DFT results

1. ordered Zr0.5Ti0.5CoBi (P-4m2): PBEsol directionally averaged hole effective mass (harmonic mean) 1.149 m_e, polycrystalline shear modulus in the Voigt-Reuss-Hill approximation 62.25 GPa, E_VRH 161.9 GPa, second-order elastic constant C11 218.4 GPa, second-order elastic constant C12 111.9 GPa